Calculated properties

According to HSE06 ΔSCF on r2SCAN geometries, a Ga atom (neighbours O at 1.80, 1.83, 1.87 and 1.91 Å; nearest metal Ga at 3.07 Å) in amorphous In-Ga oxide (In:Ga = 1:1) (defect-free, quenched sample 1) (remark: not checked against measurements; a learned potential made the glass) has a Ga 2p binding energy relative to the average for gallium in the defect-free film of 0.29 eV.
According to LAK ΔSCF on r2SCAN geometries, a Ga atom (neighbours O at 1.90, 1.95, 1.98 and 2.03 Å; H at 1.69 Å; nearest metal Zn at 2.82 Å; 1.69 Å from the defect) at an O vacancy holding one H (charge -1; as H on metal; the missing O was bonded to 1 Ga and 3 Zn; nearest metals Ga at 1.6 Å, Zn at 1.6 Å, Ga at 2.0 Å, Ga at 3.2 Å and Ga at 3.3 Å) in amorphous In-Ga-Zn oxide (In:Ga:Zn = 1:3:2) (remark: not checked against measurements; a learned potential made the glass; it may ionize in a larger cell; metals trap two of the electrons, and in HSE06 such forms are almost never as stable as charge +1; without the cell's charged background, about 0.2 eV higher per unit of positive charge) has a Ga 2p binding energy relative to the average for gallium in the defect-free film of 0.03 eV.
According to HSE06 ΔSCF on r2SCAN geometries, a Ga atom (with a share of the trapped electrons; neighbours O at 1.86, 1.91 and 2.17 Å; nearest metal Ga at 2.53 Å; 2.53 Å from the defect) at interstitial H (charge -1; as a hydroxyl; nearest metals Zn at 2.4 Å, Zn at 2.5 Å, Ga at 2.5 Å, Zn at 2.9 Å and Zn at 3.1 Å) in amorphous phase of InGaZnO₄ (270 K/ps quench) (remark: not checked against measurements; a learned potential made the glass; metals trap two of the electrons, and in HSE06 such forms are almost never as stable as charge +1; without the cell's charged background, about 0.2 eV higher per unit of positive charge) has a Ga 2p binding energy relative to the average for gallium in the defect-free film of -0.44 eV.
According to PBEsol ΔSCF on HSE06 geometries, a Ga atom (bonded to 4 O at 1.80 to 1.89 Å; 6.4 Å into the amorphous InGaZnO4 from the interface) in a stack of a-SiO₂ on a-InGaZnO₄ (model 2) (remark: atoms' shifts narrowly missed their lab check; one small model of the interface) has a Ga 2p binding energy shift relative to the average inside the amorphous InGaZnO₄ of -0.01 eV, an initial-state shift ΔEB of the Ga 2p level relative to its mean in the interior of the amorphous InGaZnO₄ of 0.04 eV and a total minus initial-state Ga 2p core-level shift (both relative to the mean line inside the amorphous InGaZnO₄) of -0.05 eV.
At the r2SCAN ΔSCF level, a Ga atom (with a share of the trapped electrons; neighbours O at 1.86, 1.89 and 1.94 Å; nearest metal Ga at 2.41 Å; 3.6 Å from the defect) at an O vacancy holding one H (charge -1; as H on metal; the missing O was bonded to 4 Ga; nearest metals Ga at 1.9 Å, Ga at 2.1 Å, Ga at 2.2 Å, Ga at 2.3 Å and Ga at 3.2 Å) in amorphous Ga₂O₃ (remark: not checked against measurements; a learned potential made the glass; metals trap two of the electrons, and in HSE06 such forms are almost never as stable as charge +1; without the cell's charged background, about 0.2 eV higher per unit of positive charge) shows a Ga 2p binding energy relative to the average for gallium in the defect-free film of -0.40 eV.
At the PBEsol ΔSCF on r2SCAN geometries level, O on N's site next to interstitial F in wurtzite GaN (P63mc) (charge 0, atom: Ga with 1 F at 1.89 Å and 3 N at 1.91 to 1.93 Å, 1.9 Å from the defect) (remark: such values missed their lab check, which had only other elements) shows a Ga 2p BE shift vs. pristine crystal of 0.48 eV.
At the HSE06 ΔSCF on r2SCAN geometries level, a Ga atom (neighbours O at 1.77, 1.78 and 1.83 Å; nearest metal Ga at 2.90 Å; 2.96 Å from the defect) at an O vacancy (charge +2; the missing O was bonded to 1 In, 1 Ga and 2 Zn; nearest metals Zn at 2.4 Å, In at 2.5 Å, Zn at 2.7 Å, Zn at 2.9 Å and Ga at 3.0 Å) in amorphous multicomponent oxide with In, Ga and Zn cations in a mole ratio of 1:1:2 (remark: not checked against measurements; a learned potential made the glass; includes a lasting rearrangement of the glass; without the cell's charged background, about 0.2 eV higher per unit of positive charge) shows a Ga 2p binding energy relative to the average for gallium in the defect-free film of 1.15 eV.
At the LAK ΔSCF on r2SCAN geometries level, a metal with a share of the trapped electrons at an O vacancy holding one H (charge -1; with two electrons trapped on metals) in amorphous In-Ga-Zn oxide (In:Ga:Zn = 1:4:1) (remark: not checked against measurements; a learned potential made the glass; without the cell's charged background, about 0.2 eV higher per unit of positive charge; some sites may ionize in a larger cell; some sites include a lasting rearrangement of the glass; most sites are probably less stable than at charge +1) shows a Ga 2p ⟨ΔEb⟩ over 7 Ga sites (zero at the mean Ga binding energy of the film without defects) of -0.60 eV, a minimum Ga 2p core-level shift (CLS) across 7 Ga sites, referenced to the mean Ga binding energy in the defect-free film of -1.05 eV and a Ga 2p BE shift vs. the defect-free film's Ga mean (highest of 7 sites occupied by Ga) of 0.18 eV.
According to HSE06 ΔSCF, a Ga atom (bonded to 4 O at 1.79 to 1.85 Å; 3.1 Å from the defect's centre; 2.1 Å into the amorphous InGa3Zn2O8 from the interface) at C on O's site with added H (charge +3; 0.7 Å into the amorphous InGa3Zn2O8 from the interface) in a stack of amorphous InGa₃Zn₂O₈ capped with amorphous HfO₂ (remark: atoms' shifts narrowly missed their lab check; one small model of the interface; includes a wider rearrangement of the stack; atoms move off their sites; a lower structure may be missing) has a Ga 2p BE shift vs. the same atom without the defect of 0.75 eV.
At the r2SCAN ΔSCF level, a Ga atom (neighbours O at 1.84, 1.86, 1.87, 1.88 and 2.14 Å; nearest metal Zn at 3.05 Å; 2.36 Å from the defect) at interstitial H (charge +1; as a hydroxyl; nearest metals Ga at 2.4 Å, In at 2.4 Å, Zn at 2.5 Å, Ga at 2.6 Å and Ga at 2.9 Å) in amorphous In-Ga-Zn oxide (In:Ga:Zn = 2:3:1) (remark: not checked against measurements; a learned potential made the glass; without the cell's charged background, about 0.2 eV higher per unit of positive charge) shows a Ga 2p binding energy relative to the average for gallium in the defect-free film of 0.11 eV.
At the LAK ΔSCF on r2SCAN geometries level, a Ga atom (with a share of the trapped electrons; neighbours O at 1.90, 1.90 and 1.92 Å; nearest metal Ga at 2.56 Å; 1.35 Å from the defect) at an O vacancy (charge 0; the missing O was bonded to 4 Ga; nearest metals Ga at 1.3 Å, Ga at 1.6 Å, Ga at 2.3 Å, Ga at 2.3 Å and Ga at 3.4 Å) in amorphous ternary oxide containing indium and gallium in a mole ratio of 1 to 5 (remark: not checked against measurements; a learned potential made the glass) shows a Ga 2p binding energy relative to the average for gallium in the defect-free film of -0.50 eV.
According to HSE06 ΔSCF on r2SCAN geometries, a Ga atom (neighbours O at 1.81, 1.82 and 1.91 Å; H at 1.57 Å; nearest metal Ga at 2.85 Å; 1.57 Å from the defect) at an O vacancy holding two H (charge 0; as two H on metals; the missing O was bonded to 1 In, 1 Ga and 2 Zn; nearest metals In at 1.9 Å, Ga at 2.0 Å, Zn at 2.1 Å, Zn at 2.2 Å and Zn at 3.6 Å) in amorphous multicomponent oxide with In, Ga and Zn cations in a mole ratio of 2:1:1 (remark: not checked against measurements; a learned potential made the glass) has a Ga 2p binding energy relative to the average for gallium in the defect-free film of -0.02 eV.